DFT results

With PBE, we obtain for a (110)-oriented monoclinic Na2PS3 surface (space group C2/m, No. 12) (5.6 Å film) an electron affinity of 2.03 eV. With r2SCAN+D3(BJ), we obtain for Te-site Sb (Sb_Te) (site 3 of 3) in trigonal ordered GaTe0.75Se0.25 (space group P-3m1, No. 164) (1 in 18) a lattice constant a of 4.007 Å, a lattice constant c of 33.01 Å, a mean distance from the doped site to its 3 nearest neighbours of 2.587 Å and a change in volume per atom of -0.901 %. With r2SCAN, we obtain for a two-dimensional crystal of monoclinic Sn2PtSSe5 (space group Cm, No. 8) (2 layers) a computed smallest direct gap of 1.538 eV. Calculations on monoclinic In2Al2BAs5 (space group Cm, No. 8) with PET-MAD-S 1.6+D3(BJ) (machine-learned potential) yield a lowest optical phonon at the zone centre (negative if imaginary) of 52.04 cm⁻¹. With PBE, we obtain for orthorhombic Na3HfF8 (space group Cmcm, No. 63) a lattice constant a of 7.563 Å, a lattice constant b of 14.51 Å and a lattice constant c of 7.153 Å. Calculations on monoclinic MoWHO5 (space group Cm, No. 8) (close pair) with MACE-MPA-0 (machine-learned potential) yield an interaction energy of the pair (negative for attraction) of 0.056 eV. Calculations on a (001)-oriented monoclinic FeCrSi2 surface (space group P21, No. 4) (13.5 Å film) with PBEsol yield a surface energy of 2.98 J/m². Calculations on a (11-20)-oriented rhombohedral ordered GaP0.5As0.25Sb0.25 surface (space group R3m, No. 160) (10.2 Å film) with PBE+D3 yield an ionization potential of 4.77 eV. With PBEsol, we obtain for a (10-10)-oriented hexagonal Mg5Pb surface (space group P-62m, No. 189) (4.8 Å film) a mean distance to the nearest neighbour of 3.118 Å, a distance between the film's outermost nuclei of 3.255 Å and a shortest distance between two atoms of 3.110 Å. With r2SCAN, we obtain for In substituting for Sn (site 2 of 2) in Ag5CuSn2 (space group Pm) (1 in 8) a density of states within about 0.4 eV of the Fermi level of 0.247 states/eV per atom. Calculations on a (001)-oriented orthorhombic KNaTe surface (space group Pnma, No. 62) (4.7 Å film) with BLYP yield an ionization potential of 2.57 eV. Calculations on a two-dimensional crystal of rhombohedral PdPtAsI (space group R3m, No. 160) (3 layers) with PBE+D3(BJ) yield a mean distance to the nearest neighbour of 2.558 Å, a height between the outermost atoms of 15.96 Å and a mean spacing of the layers of 6.169 Å. With PBE, we obtain for a (100) slab of orthorhombic TiSiO4 (titanium orthosilicate) (space group Cmmm, No. 65) (6.3 Å film) an ionization potential of 7.77 eV. With PBEsol, we obtain for trigonal ScInAlN3 (space group P3m1, No. 156) a mean electron mass of 0.52 electron masses. Calculations on monoclinic In4Ga2P3SbAs2 (space group Cm, No. 8) with PBEsol yield a mean distance from Sb to its 4 nearest neighbours of 2.750 Å and a mean distance from As to its 4 nearest neighbours of 2.571 Å. With PBE, we obtain for monoclinic PdAu2Ag (space group P2/m, No. 10) (remark: doubtful: it includes the strain energy of another functional's geometry) an energy of formation of -0.04 eV per atom. With HSE06@PBE, we obtain for Zn4TeSe2S (space group P-42m) a computed widest gap near the Fermi level of 2.018 eV and a computed gap between filled and empty levels of 2.018 eV. With PBEsol, we obtain for C-site B (B_C) in monoclinic BaCO3 (barium carbonate) (space group C2/m, No. 12) (16.7% B) (remark: doubtful) a net spin moment of the cell of 1 μB and a largest spin moment on one atom of 0.167 μB. Calculations on a neutral Zn-on-Ga antisite in MgZnGa4O8 (space group F-43m) (28-atom cell) with PBE yield a mean outward shift of the defect site's first shell of neighbours of 0.056 Å and a largest shift of a host atom of 0.061 Å. With LDA, we obtain for zincblende cadmium telluride (space group F-43m, No. 216) a computed band gap of 0.63 eV. In the lab, it shows a band gap of 1.44 eV (cubic, direct). Calculations on a (11-20) slab of rhombohedral AgInTe2 (silver indium telluride) (space group R3m, No. 160) (9.2 Å film) with PET-OMAD-S (machine-learned potential) yield a surface energy of 0.20 J/m². Calculations on a two-dimensional crystal of rhombohedral MoSTe (space group R3m, No. 160) (1 layer) with LDA yield an energy of formation of -0.60 eV per atom. Calculations on Te-site Nb (Nb_Te) in rhombohedral Ni3TeO6 (nickel orthotellurate) (space group R3, No. 146) (1 in 4) with r2SCAN (remark: not the ground state) yield a lattice constant a of 5.082 Å, a lattice constant c of 13.78 Å, a mean distance from the doped site to its 6 nearest neighbours of 2.005 Å and a change in volume per atom of -0.670 %. Calculations on a (010)-oriented monoclinic Al2In2BP5 surface (space group Cm, No. 8) (7.7 Å film) with PBE yield an electron affinity of 4.19 eV.